We ran r²SCAN+rVV10 on a self-trapped electron in Mg3ZnSe4 (space group P-43m) (remark: no self-trapped carrier was found) and found that its polaron stabilization energy is 0.00 eV.

We ran r²SCAN on electron self-trapping in Ca1 Ge1 Mg1 (space group Pnma, #62) (remark: no self-trapped carrier was found) and found that its polaron stabilization energy is 0.00 eV.

We ran r²SCAN on a hole trapped by its own lattice distortion in silver thioarsenate (Ag3AsS4) (space group Pmn21, #31) (remark: no self-trapped carrier was found) and found that its polaron stabilization energy is 0.00 eV.

When electron self-trapping in lead bromide iodide (PbIBr) (space group Pnma, #62) is calculated with r²SCAN+rVV10, the polaron stabilization energy is 0.10 eV, the level position below the CBM is 1.31 eV and the lattice distortion energy is 1.21 eV.

We ran r²SCAN+rVV10 on electron self-trapping in Ba1 Bi2 Mg2 (space group P-3m1, #164) (remark: no self-trapped carrier was found) and found that its polaron stabilization energy is 0.00 eV.

We ran r²SCAN on a self-trapped electron in SrMgNiH4 (space group P213) (remark: no self-trapped carrier was found) and found that its polaron stabilization energy is 0.00 eV.

When a hole trapped by its own lattice distortion in Ge2 S3 (space group Pnma, #62) is calculated with r²SCAN+rVV10 (remark: no self-trapped carrier was found), the polaron stabilization energy is 0.00 eV.

We ran r²SCAN on a self-trapped electron in KZn4P3 (space group R-3m) (remark: no self-trapped carrier was found) and found that its polaron stabilization energy is 0.00 eV.

When a hole trapped by its own lattice distortion in γ-tricalcium phosphate is calculated with r²SCAN, the polaron stabilization energy is 0.99 eV, the trap level above the valence band edge is 2.54 eV and the lattice distortion energy is 1.55 eV.

When a self-trapped hole in CsCa(N3)3·H2O (space group P-1) is calculated with r²SCAN, the polaron stabilization energy is 0.83 eV, the trap level above the valence band edge is 2.01 eV, the lattice distortion energy is 1.18 eV and the hopping energy barrier E_hop is 0.38 eV.

We ran r²SCAN on a self-trapped electron in karrooite (MgTi2O5) (space group Cmcm) and found that its polaron stabilization energy is 0.24 eV, its level position below the CBM is 0.90 eV and its lattice distortion energy is 0.66 eV.

We ran r²SCAN on a self-trapped hole in CaAlSiO4F (space group C2/c) and found that its polaron stabilization energy is 0.91 eV, its trap level above the valence band edge is 2.40 eV, its lattice distortion energy is 1.49 eV and its hopping energy barrier E_hop is 0.31 eV.

When a hole trapped by its own lattice distortion in Ag1 Ba1 F1 Se1 (space group P4/nmm, #129) is calculated with r²SCAN (remark: no self-trapped carrier was found), the polaron stabilization energy is 0.00 eV.

We ran r²SCAN+rVV10 on a hole trapped by its own lattice distortion in C13H11ClCuN3 (space group Cmc21, #36) and found that its polaron stabilization energy is 0.19 eV, its trap level above the valence band edge is 0.53 eV and its lattice distortion energy is 0.34 eV.

When electron self-trapping in iridium diphosphide (IrP2) (space group P21/c, #14) is calculated with r²SCAN (remark: no self-trapped carrier was found), the polaron stabilization energy is 0.00 eV.

We ran r²SCAN on a hole trapped by its own lattice distortion in Ir1 P1 Te1 (space group Pbca, #61) (remark: no self-trapped carrier was found) and found that its polaron stabilization energy is 0.00 eV.